We ran r2SCAN+D3(BJ) on the (100) surface of In4PAs2Sb [I-42m] (12.3 Å film) (remark: doubtful) and found that its E_vac − EF is 4.62 eV. We ran r²SCAN on a sheet of ZrReS4 [C2/m] (2 layers) (remark: doubtful: the gap is so narrow that the bands may be crossed or inverted) and found that its calculated minimum direct energy gap is 0.151 eV. We ran MACE-MPA-0 (machine-learned potential) on Fe substituting for Rh in TiIr6Rh [Fm-3m] (1 in 4) and found that its energy of substitution is 0.10 eV. When the (110) surface of ZrTi2Mn [P4/mmm] (4.2 Å film) is calculated with HSE06 (remark: doubtful: it includes the strain energy of another functional's geometry), the E_surf is 1.99 J/m2. We ran r²SCAN on a neutral Fe-on-Rh antisite in Fe7Rh [Im-3m] (32-atom cell, Rh-rich) and found that its E_f is 0.66 eV. We ran HISS on a neutral vacancy on the oxygen sublattice (next to 3 Pt) in a sheet of manganese platinum oxide MnPt3O8 (36 atoms per supercell) (remark: not the ground state) and found that its EA is 5.87 eV. We ran vdW-DF-cx on intermetallic MoRh6Ga [#123] and found that its N(E) within ~0.4 eV of EF is 0.749 states/eV per atom. When intermetallic V3Ru4Ni (100) [#139] (4.2 Å thick film) is calculated with HSE06 (remark: doubtful: it includes the strain energy of another functional's geometry), the E_surf is 2.78 J/m2.